First-principles data

## TiC (Fm-3m), dissolved Na, rich limits set by the pure elements or spontaneous vacancies, ignoring other compounds
RPBE on r²SCAN geometries results
remark: not checked against measurements
equilibrium activation energy of diffusion as an interstitial, from its most stable site (Ti-rich): 4.02 eV
equilibrium activation energy of diffusion as an interstitial, from its most stable site (C-rich): 4.52 eV

## HfC (Fm-3m), ruthenium impurity atoms dissolved, chemical potentials bounded by the elemental phases or spontaneous vacancy formation, competing compounds not considered
PBEsol on r²SCAN geometries results
remark: not checked against measurements
equilibrium activation energy of diffusion as an interstitial, from its most stable site (Hf-rich): 6.18 eV
equilibrium activation energy of diffusion as an interstitial, from its most stable site (C-rich): 7.40 eV